Computed values

optB88-vdW//rev-vdW-DF2 predicts that the elementary step SiH<sub>3</sub>CH<sub>3</sub>* + * → SiH<sub>2</sub>CH<sub>3</sub>* + H* on Mo<sub>5</sub>Si<sub>3</sub>(110) with Si termination (remark: not checked against measurements) has a ΔE<sub>rxn</sub> (species adsorbed separately) of -0.73 eV. PBEsol ΔSCF on r²SCAN+rVV10 geometries predicts that an N atom (in C2H7NOSb; bonded to 2 C and Sb; accepting an H bond from O) of the adsorbed product of the step O-Sb(NMe2)2* + H2O → O-Sb(NMe2)(OH)* + HNMe2 (earlier: Sb(NMe2)3 binds at O-H and loses NMe2 as HNMe2) on (101) surface of α-cristobalite SiO<sub>2</sub> with a single-silanol density of 4.9 nm⁻² (coverage = 0.61/nm2) (remark: not checked against measurements; the product may have lower forms; less sure, as electrons probably drifted into a level that the hole pulls down) has a core-level N 1s binding-energy shift (relative to N bonded to 2 C and Sb in gaseous Sb(NMe2)3) of 1.28 eV. r²SCAN + transition-state theory with r²SCAN vibrations gives the tungsten adatom on the silicon-terminated (112) face of WSi<sub>2</sub> in the C11b structure (terminating atoms displaced, lowest energy found at the periodicity of the truncated bulk) (remark: this method missed its lab check on pure metals' adatoms; its lowest form is W on Si's site plus Si adatom; a lower path may exist; may depend on the cell's size; uses lower magnetic states in which it wasn't relaxed; this form of the face wouldn't be stable in equilibrium; may not be converged with the cell's size) a log10 [δ_sD_s (cm³/s)] across [11-1], 100 °C, stoichiometric compound of -61.6, a log10 [δ_sD_s (cm³/s)] across [11-1], 300 °C, stoichiometric compound of -42.7 and a log10 [δ_sD_s (cm³/s)] across [11-1], 400 °C, stoichiometric compound of -37.5. rev-vdW-DF2 with spin-orbit coupling gives a bilayer of GaSe-type GaInS2 (S-In-Ga-S from the bottom) on GaSe in AbbA CaaC stacking (sites lettered from the bottom, anions in capitals, strained to a common lattice) (remark: not checked against measurements) an E<sub>VBM</sub> relative to the top-surface vacuum level, at k = Γ + 0.18(K − Γ) of -5.625 eV, a contribution of layer 1 from the bottom to the valence band maximum of 80 %, a contribution of layer 2 from the bottom to the valence band maximum of 20 %, a conduction band minimum at Γ relative to the top vacuum level of -4.602 eV, a layer 1 character of the conduction-band minimum (bottom layer = 1) of 13 % and a layer 2 character of the conduction-band minimum (bottom layer = 1) of 87 %. rev-vdW-DF2 gives the reaction NH3* → NH2* + H* on Ru(0001) precovered with 1.3 cod per nm² (1.59 nm² cell, cod: 1,5-cyclooctadiene) (remark: this method missed its lab check on clean surfaces' barriers; the clean surface's cell may differ in width) a coverage-induced shift of the transition-state energy from its clean-surface value, both relative to the gas phase of 0.21 eV. PBEsol gives Al-terminated θ-CuAl<sub>2</sub>(001)/N-terminated TaN(0001) (WC type) coincidence interface with W on the Cu site (interfacial solute density of one atom per 1.08 nm², 3:15 surface cells in coincidence at 15°, TaN side strained by 0.1% and -3.7%) (remark: the same calculation in r2SCAN missed its lab check; an idealized interface, with no sites tried inside the TaN; the fracture surfaces are metastable; a lower, rearranged form isn't counted; may depend strongly on the coverage; the conductor would break within itself first) a ΔW<sub>sep</sub> per solute atom (Rice-Wang), solute on the CuAl<sub>2</sub> fracture surface, negative for embrittlement of -0.26 eV. PBEsol gives the band of the Rh-C stretch of C bonded to Ni, O and Rh (mixed with the skeletal bend at Ni bonded to three C and three Rh; one mode per cell) at the reacting site after the step Ni(CO)4 → Ni(CO)3* + CO* on bare (111)-oriented Rh (cell area 1.0 nm²) (remark: such values missed their lab check in r2SCAN+rVV10; the product may have lower forms) a harmonic frequency of 451 cm⁻¹. PBEsol gives the band of the Al-O stretch of O bonded to Al, Ga and Zn (mixed with the skeletal bend at Ga bonded to five O; one mode per cell) at the reacting site before the step O-AlMe(OiPr)* + H2O → O-Al(OH)(OiPr)* + CH4 (earlier: AlMe2(OiPr) monomer binds at O-H and loses Me as CH4) on a-InGaZnO<sub>4</sub> with 6.9 surface OH sites per nm² (cell area 1.2 nm²) (remark: not checked against measurements; one small patch, and a learned potential made the glass; rough, from few k-points) an IR band intensity per simulation cell (sum over both field directions parallel to the surface) of 110 km/mol. r²SCAN+rVV10 predicts that a gain peak (mostly the rock of CH3 bonded to N) in the infrared difference spectrum (after less before, reacting groups only, field normal to the surface, 20 cm-1 line width) of the step SiMe3(NMe2) → SiMe3* + NMe2* on bare Cu(111) (0.9 nm² cell) (remark: not checked against measurements; the product may have lower forms) has an IR intensity increase ΔI per cell, as one line of the same peak height of 1.7 km/mol. TASK on r²SCAN geometries predicts that GaN (hexagonal, P63mc) with 2.78% Mn occupancy on the Ga site (1.2×10²¹ cm⁻³) (periodically repeated neutral impurity with 3m point symmetry, at the pure host's r2SCAN lattice constants, SOC not included) (remark: not checked against measurements) has an electron–dopant scattering potential (rms matrix element × cell volume) for states 0.61 Å⁻¹ apart and 1.21 eV from the band edge of 33 eV Å³. r²SCAN ΔSCF on r²SCAN+rVV10 geometries gives a Si atom (bonded to 3 H, and to 3 Mo of the surface) of intact adsorbed SiH3 on bare Mo(110) (coverage 0.89 per nm²) (remark: not checked against measurements; at best metastable, as a reacted form is lower) a shift in Si 2p3/2 core ionisation energy (binding energy plus adsorbate-free surface work function) relative to silicon attached to 4 H in SiH<sub>4</sub> gas of -2.79 eV, an initial-state Si 2p3/2 binding energy shift (vs. Si bound to 4 H in gaseous SiH<sub>4</sub>, work function of the adsorbate-free surface added) of 1.00 eV and a final-state (FS) term of the Si 2p3/2 CLS (ref. Si bound to 4 H in SiH<sub>4</sub> gas, adsorbate-free surface WF added) of -3.79 eV. PBEsol on HSE06 geometries predicts that the point defect Pt<sub>Ga</sub> in GaAs (charge +1, spin 1, about Cs symmetry, nucleus: Ga with 4 As at 2.44 to 2.47 Å, 4.04 Å from the atom with the most spin, mean of 3 alike) (remark: the ground state is unsure; sensitive to the k-mesh; rough, as it's sensitive to the k-mesh; the isotropic part lacks core polarization) has a Fermi contact term for ⁶⁹Ga of 47.4 MHz and a b(⁶⁹Ga) (axial hf term, A∥ = a + 2b) of 3.17 MHz.